First-principles data

single Pt adatom on suspended graphene with one C vacancy, biaxially stretched by 4% by RPBE on r2SCAN+rVV10 geometries (remark: the same calculation in r2SCAN+rVV10 missed its lab check) => E_ads at the most favorable site, referenced to the isolated atom, positive for binding 7.46 eV, energy at the top of the pass-through barrier, relative to the atom far from the sheet -5.71 eV, most favorable site energy, adatom on the perfect sheet as reference -6.12 eV, saddle-point energy for permeation through the sheet, relative to an adatom on the pristine sheet -4.37 eV
otherwise H-covered Si(110), reaction GeH3Cl(g) → GeH3* + Cl* (dissociative adsorption) at two bonded surface atoms (bare Si and bare Si), 1.25 nm² cell by HSE06-D3(BJ)//r2SCAN+rVV10 (remark: r2SCAN+rVV10 missed its lab check on barriers) => ΔE‡ (from the adsorbed state) 0.07 eV, saddle-point energy relative to the separated reactants -0.57 eV, reverse activation energy 2.35 eV, overall kinetic barrier (largest cumulative energy climb between any state and a later one) 0.07 eV
cleavage of iodine from surface-bound WO2I2, with WO2I and I both staying adsorbed, on tetragonal WSi2(112) terminated by silicon by RPBE//rev-vdW-DF2 (remark: the surface itself rearranges; the saddle is mainly another motion than the bond's breaking) => Ea from the adsorbed reactant 0.29 eV
C at the asymmetric 61.9° grain boundary (1 -5 5)/(-7 -1 1) (Σ17) in bcc Mo, putative ground state, 5.64 solutes/nm² by r2SCAN meta-GGA (remark: not checked against measurements; a lower structure may exist) => per-solute average segregation energy vs. the ground-state site in bulk Mo, negative if bound -2.07 eV
Rh (elemental rhodium) (Fm-3m), impurity-diffusion jump of one indium atom into a neighboring rhodium vacancy, migration path of 2.69 Å, initial-to-final site vector (0, 0.5, 0.5) in crystal coordinates by PBEsol + a wind-force scattering model (remark: the same calculation in r2SCAN missed its lab check; its sign is often wrong in transition metals) => electron-wind coefficient K = Z*_wind ρ for current along the jump (negative for a push along the electron flow) 46 uOhm cm
HfO2 (hafnium(IV) oxide) (P21/c), baddeleyite-type, a < b < c setting, β = 100°, fully relaxed uniaxial tension in the [10-1] direction by r2SCAN meta-GGA => bond distance r_Hf–O (bond with the largest elongation, ε_tensile = 0%) 2.163 Å, bond distance r_Hf–O (bond with the largest elongation, ε_tensile = 1%) 2.166 Å, bond distance r_Hf–O (bond with the largest elongation, ε_tensile = 2.5%) 2.173 Å, bond distance r_Hf–O (bond with the largest elongation, ε_tensile = 5%) 2.194 Å, bond distance r_Hf–O (bond with the largest elongation, ε_tensile = 7.5%) 2.227 Å, bond distance r_Hf–O (bond with the largest elongation, ε_tensile = 8.8%) 2.256 Å
the gas-phase protolysis BCl3 + N2H4 → BCl2NHNH2 + HCl by ωB97X-D3(BJ) => B-N bond length in the first product (bond formed by the reaction) 1.39 Å, Mayer bond order of the new B-N bond in the first product 1.53, first product's Hirshfeld charge on boron 0.16 e, length of the newly formed H–Cl bond in the second product 1.28 Å, second-product Mayer bond order for the newly created H–Cl bond 0.99
clean (10-10)-oriented GaN surface, surface N atom (bonded to 3 Ga, and to C of the adsorbate; level with the adsorbate-free surface's top heavy atom) beside intact adsorbed acetic acid, at a coverage of 1.01/nm² by PBEsol ΔSCF on r2SCAN+rVV10 geometries (remark: its lab check passed, but had no case like this; at best metastable, as a reacted form is lower) => N 1s core-level binding energy (CLBE, from the surface's pre-adsorption vacuum level, aligned to one measured peak) 402.22 eV, N 1s binding energy shift relative to the substrate peak 0.14 eV
aqueous cleavage of the Si-H bond of SiH-H on an edge of a ten-atom cage cut from silicon and capped with H, as on a (100) face (a cluster model of silicon) by water, extra explicit H2O: 3, medium: pure water, mechanism: direct with no adduct by PBE0-D3(BJ)/SMD//B3LYP-D4 (remark: this method missed its lab check) => largest free energy barrier at 25 °C measured from the reactants or any preceding minimum 119.8 kJ/mol, log10 of the pseudo-first-order Eyring rate constant per bond in s⁻¹ at 25 °C in pure water -8.2
a free-standing (101) film of 5 cation layers cut from tetragonal (P42/nmc) ZrO2, indexed on a 3.6 × 3.6 × 5.2 Å cell, 1×2 cell, bare by r2SCAN+rVV10 (remark: not checked against measurements) => cation sublattice layer spacing L1–L2 (L1 at the surface, both faces averaged) 2.916 Å, cation sublattice layer spacing L2–L3 (L1 at the surface, both faces averaged) 2.953 Å
erbium-doped tetragonal Hf0.5Zr0.5O2 (space group P42/nmc) with Er on 6.25% of its cation sites and compensating vacancies on 1.56% of its O sites, εxx = εyy = 0% referred to the polar phase's (111) plane, this phase's own lowest-energy orientation, one SQS realization, Hf15Zr15Er2O63 by r2SCAN+rVV10 (remark: not checked against measurements) => ε∞ (mean) 4.88
aqueous [Sb(HPO4)(OH)2(H2O)]⁻ ion, seesaw, singlet, ligand bound by 1 phosphoryl O, protonated at phosphoryl O; ligand, in any protonation state: phosphate by ωB97M-V/SMD//B3LYP-D4 with no outer waters => Wiberg bond order from Sb to the ligand's phosphoryl O 0.55, minimum antimony–hydroxide Wiberg bond index 0.65, largest Sb–hydroxide Wiberg bond order 0.75, Wiberg bond index for Sb–O(aqua) 0.16
interstitial H at the (113) twin boundary in C54 TiSi2, area per solute 0.72 nm², axis convention a < b < c by r2SCAN meta-GGA (remark: not checked against measurements; the fracture surfaces are metastable) => change in ideal work of separation per segregant atom, Rice-Wang thermodynamic model, segregant remaining at its as-fractured site (negative if embrittling) -0.46 eV, change in ideal work of separation per area, solute remaining where cleavage leaves it -0.10 J/m2, segregation energy to the free surface from an interstitial site in bulk TiSi2, solute left where cleavage leaves it (negative if bound) -1.06 eV
InP (F-43m) with Be replacing 1.56% of the In atoms (3.1×10²⁰ cm⁻³), periodic dopant array, charge state q = 0, cell fixed to the undoped r2SCAN+rVV10 lattice, no SOC by LAK on r2SCAN geometries (remark: the same calculation in HSE06 missed its lab check) => calculated band-gap change ΔEg for jellium hole doping of the pure host to the same carrier concentration 0.005 eV, optical band gap widening (undoped host, same hole concentration, jellium background) 0.213 eV, optical effective mass of the undoped host with the same number of holes in a jellium background 0.539 mₑ, unscreened ħω_p (undoped host, same hole concentration in jellium) 0.886 eV
Al(CH3)2* → Al(CH3)* + CH3* on Al/Ir-terminated IrAl(110) by harmonic transition-state theory on rev-vdW-DF2 (remark: this method missed its lab check on barriers) => decadic logarithm of the forward rate coefficient in s⁻¹ at 200 °C 11.0, decadic logarithm of the forward rate coefficient in s⁻¹ at 300 °C 11.3, decadic logarithm of the forward rate coefficient in s⁻¹ at 400 °C 11.6, base-10 logarithm of the per-site reverse rate constant in s⁻¹ at 300 °C and unit coverages 6.8
a-SiOCN containing 11 at.% H (Si40O40N18C10H14 cell), one NO molecule, most stable site in a single supercell, center 2.82 Å from the nearest unperturbed host atom, shortest guest–host distance d(O–H) = 2.72 Å by PBE0-D3(BJ) on r2SCAN+rVV10 geometries (remark: not checked against measurements; the glass is a bond-switching model; the search can miss sites where the gas takes an electron or reacts) => binding energy of the dissolved species in the host (free gas as zero, negative if bound) -0.29 eV